SrIr₄B₄(1 0 0) (P4₂/n, no. 86), top layer a half layer of Sr, then Ir
functional: r2SCAN
surface energy: 1.51 J/m2

K2Fe(SO4)2·6H2O (P21/c), (010) surface, ending in O over H
functional: r2SCAN+U
moment within spheres of topmost atoms (Fe): 3.49 μB